Simulation summary

crystal	space group	functional	remark	ΔE (vs. I4mm phase) [meV atom⁻¹]
cubic tin monophosphide	-	DFT-PBEsol	doubtful: it includes the strain energy of another functional's geometry	-13.87
PZT 50/50	R3m, #160	DFT-PBEsol	-	-0.92